DFT results

crystal, space group, functional, result
Ti-Co-Rh-Bi compound Ti2CoRhBi2, Pm, r2SCAN, second-order elastic constant C11 202 GPa; second-order elastic constant C12 101 GPa; second-order elastic constant C13 105 GPa; second-order elastic constant C22 200 GPa; second-order elastic constant C23 105 GPa; second-order elastic constant C33 198 GPa
Mg-Au-Zn-Al compound MgAu4Zn2Al, R-3m, r2SCAN, second-order elastic constant C11 177 GPa; second-order elastic constant C12 105 GPa; second-order elastic constant C13 81.7 GPa; second-order elastic constant C33 186 GPa; second-order elastic constant C44 18.3 GPa; second-order elastic constant C14 -18.4 GPa
La6Ge2SbSe3, C2/m, r2SCAN+rVV10, second-order elastic constant C11 143 GPa; second-order elastic constant C12 23.1 GPa; second-order elastic constant C13 25.1 GPa; second-order elastic constant C22 114 GPa; second-order elastic constant C23 59.1 GPa; second-order elastic constant C33 108 GPa
HfCuGe2, P4/nmm, r2SCAN, second-order elastic constant C11 221 GPa; second-order elastic constant C12 91.8 GPa; second-order elastic constant C13 93.1 GPa; second-order elastic constant C33 187 GPa; second-order elastic constant C44 92.7 GPa; second-order elastic constant C66 95.8 GPa
SmPS4, I4_1/acd, r2SCAN, second-order elastic constant C11 63.9 GPa; second-order elastic constant C12 28.2 GPa; second-order elastic constant C13 27.2 GPa; second-order elastic constant C33 93.3 GPa; second-order elastic constant C44 24.9 GPa; second-order elastic constant C66 21.2 GPa
Ir-In-Sn compound IrInSn2, Cmcm, r2SCAN, second-order elastic constant C44 54.8 GPa; second-order elastic constant C55 49.5 GPa; second-order elastic constant C66 26.1 GPa
La-Cu-Zn compound La3Cu4Zn4, Immm, r2SCAN, second-order elastic constant C44 21.3 GPa; second-order elastic constant C55 6.8 GPa; second-order elastic constant C66 4.3 GPa
copper hafnium sulfide (Cu2HfS3), C2/m, r2SCAN, second-order elastic constant C11 133 GPa; second-order elastic constant C12 45.5 GPa; second-order elastic constant C13 42.0 GPa; second-order elastic constant C22 133 GPa; second-order elastic constant C23 35.2 GPa; second-order elastic constant C33 69.4 GPa